formula	space group	case	method	remark	result
lone Co adatom on Ru(0001) with Co substituting for one in four surface-layer atoms	-	-	transition-state theory on RPBE with PBEsol's prefactor	not checked against measurements; the added element's arrangement is assumed	k_hop per path along the easiest direction (T = 25 °C) 1.4e+07 s⁻¹; k_hop per path along the easiest direction (T = 100 °C) 1.6e+08 s⁻¹; k_hop per path along the easiest direction (T = 250 °C) 2.8e+09 s⁻¹
amorphous In-Ga oxide (In:Ga = 1:2)	-	O atom (bonded to 3 Ga; 3.75 Å from the defect) at interstitial H (charge -1; as H on metal; nearest metals Ga at 1.8 Å, In at 2.0 Å, In at 2.7 Å, Ga at 3.2 Å and In at 3.4 Å)	LAK on r2SCAN geometries	such values missed their lab check; a learned potential made the glass; usually not the lowest form at this charge	C_Q(¹⁷O) 4.32 MHz
antipolar orthorhombic (Pbca) ZrO2 with Pr on 18.8% of the cation sites and compensating vacancies on 4.69% of the O sites	-	stress-free, one quasi-random Zr26Pr6O61 cell	r2SCAN+rVV10	-	cell volume normalised by the number of cation sites 35.35 Å³
missing O atom with N added, near the boundary of amorphous HfO₂ on amorphous In₂O₃	-	2.0 angstroms inside the HfO₂ (amorphous) from interface 1	r²SCAN	one site in one model; one charge is only metastable; includes a wider rearrangement of the stack; the same calculation in HSE06 missed its lab check	thermodynamic transition level ε(+2/+1) relative to the valence band maximum of amorphous In₂O₃ 1.21 eV; thermodynamic transition level ε(+1/0) relative to the valence band maximum of amorphous In₂O₃ 1.89 eV; thermodynamic transition level ε(+1/-1) relative to the valence band maximum of amorphous In₂O₃ 1.49 eV
wurtzite GaN	P63mc	Li on Ga's site next to Sc on Ga's site, charge -2, atom: Li with 4 N at 2.01 to 2.05 Å, part of the defect	r²SCAN	-	net Bader charge on Li in the ground state 0.83 e
hydroxylated MgO(111) with 6.6 of its 13.1 bridging OH groups per nm² replaced by F	-	reaction OH(surface) + HF(g) → F(surface) + H2O(g), A = 0.92 nm² per surface cell	r2SCAN+rVV10	not checked against measurements	mean reaction energy between zero coverage and this coverage -0.84 eV; mean ΔE_rxn from 3.3 nm⁻² up to this coverage -0.77 eV
SiHCl₃ surface species on the mixed Ni–Si termination of NiSi(111) with cyclopentadienyl (Cp) preadsorbed at an areal density of 1.9 nm⁻²	-	lateral cell area: 1.54 nm²	optB88-vdW//rev-vdW-DF2	the same calculation in rev-vdW-DF2 missed its lab check on clean surfaces; the clean surface's cell may differ in width	shift in adsorption energy vs. the clean surface (positive if weaker) -0.17 eV
substitutional oxygen pair on neighboring Te sites in opposite sublayers of substrate-free monolayer MoTe₂ (2H phase)	-	-	HSE	not checked against measurements	zero-charge defect formation energy, reservoirs O₂ gas and elemental solid Te -3.24 eV
β-Ga2O3	C2/m	Cd on Ga's site, octahedral Ga site, charge -1, no free-carrier scattering, averaged over directions	PBEsol (partly with r2SCAN force constants) + T-matrix and Boltzmann transport	the same calculation in r2SCAN missed its lab check on dopants that give free carriers; the defect's scattering is probably a little low	n_defect for a 10% reduction in κL at 300 K 4.4e+19 cm^-3; n_defect for a 50% reduction in κL at 300 K 9.2e+20 cm^-3
bilayer of α-In2Se3-type Ga2Te3 (fourfold side down) in AbBcA BaAcB stacking	-	sites labeled bottom to top, uppercase for anions and lowercase for cations	rev-vdW-DF2	not checked against measurements; rough, as the gap is nearly or fully closed; a layer's own planes slip at some shifts, so it may keep its form only by symmetry	vacuum-aligned VBM (upper-side vacuum) -5.275 eV; vacuum-aligned CBM (top-side vacuum reference) -5.341 eV
the reaction SiCl4* → SiCl3* + Cl* on Ru/Si-terminated CsCl-type RuSi(110) precovered with 14.4 Si per nm²	-	0.97 nm² cell	harmonic transition-state theory on RPBE//rev-vdW-DF2	the surface itself rearranges; DFT didn't follow the whole path	log10 of the reverse reaction rate per site in s⁻¹ at unit coverages and 300 °C -2.9
reactant complex of the gas-phase protolysis Ni(dmap)2 + N2H4 → Ni(NH2NH)(dmap) + Hdmap	-	singlet; Hdmap: 1-dimethylamino-2-propanol, dmap: 1-dimethylamino-2-propoxide	ωB97X-D3(BJ)	-	separation of the hydrogen and oxygen atoms between which the reaction forms a bond 2.00 angstrom; Mayer bond order for the hydrogen–oxygen bond established in the course of the reaction 0.08
amorphous Y₂O₃ network	-	one He atom, at one cell's bottleneck, in a ring of 3 Y and 3 O atoms, centred 1.77 Å from the nearest atom of the undisturbed glass, closest contact He to O 2.06 Å	r2SCAN on r2SCAN+rVV10 geometries	not checked against measurements; a learned potential made the glass; bonds of the glass change; counted from a lower form of the glass	energy barrier for permeation from the gas phase to the highest saddle point on the most favourable path through the glass 1.68 eV; diffusion barrier (highest point on the lowest-barrier path through the glass, relative to the lowest-energy site) 1.38 eV
ordered Hf₀.₅Zr₀.₅O₂	Pc, no. 7	La replacing Hf, spin magnetic moments of 2 and 1 μB in charge states +1 and 0, respectively	HSE	the same atoms are lower as another defect; such energies were too low in their lab check	vertical transition energy for radiative electron capture, initial charge state +1 3.58 eV
amorphous Ga-Zn oxide (Ga:Zn = 5:1)	-	O atom (bonded to 2 Ga and 1 Zn at 1.80 to 1.99 Å), defect-free, quenched sample 3	r2SCAN with semicore states	such values missed their lab check; a learned potential made the glass	C_Q(¹⁷O) 4.97 MHz
Nb₂N	P3̄1m, no. 162	interstitial Cl (Clᵢ) diffusion, ground state Cl_N with the N atom pushed out, fast direction lying in (001), p(HCl) = p(H₂) = 1 bar, infinite dilution, compound formation suppressed	RPBE + harmonic transition-state theory on rescaled r2SCAN geometries and vibrations	not checked against measurements; the lowest interstitial has a host atom off its site, which may take a high barrier to reach; in the undisturbed crystal it would dissolve less, bind to vacancies more strongly and perhaps move faster; the small cell strains the saddle, raising its energy; reaching this path from the most stable site may cost more	log₁₀[Φ/(atoms m⁻¹ s⁻¹)] at 100 °C -66.0; log₁₀[Φ/(atoms m⁻¹ s⁻¹)] at 400 °C -29.3; log₁₀[Φ/(atoms m⁻¹ s⁻¹)] at 800 °C -12.2